Simulation summary

HISS run on Ta3TiC4 [R-3m], (11-20) surface, 4.7 Å film finished: work function Φ = 4.09 eV
rev-vdW-DF2 run on RhAsP [P21/c], (110) surface, 8.0 Å film finished: work function Φ = 4.83 eV
optB86b-vdW run on Pd6Cu2Ge [C2/m, no. 12], (100)-oriented surface, thickness t = 8.0 Å finished: work function Φ = 4.83 eV
DFT (PBEsol) run on Rh3Ga2Al2 [R-3m], (0001) surface, 20.2 Å film finished: work function Φ = 4.75 eV
optB88-vdW run on CoPdSi4 [R-3m, no. 166], (11-20)-oriented surface, thickness t = 7.7 Å finished: work function Φ = 4.94 eV
HSE06 hybrid DFT run on NbW4Mo [Cmm2, no. 35], (100)-oriented surface, thickness t = 9.5 Å finished: work function Φ = 3.97 eV
HISS+SOC run on TiPtAu [I4mm], (110) surface, 4.7 Å film finished: work function Φ = 4.58 eV
r2SCAN meta-GGA run on AgAl [Pmmn, no. 59], (001)-oriented surface, thickness t = 4.7 Å finished: work function Φ = 4.11 eV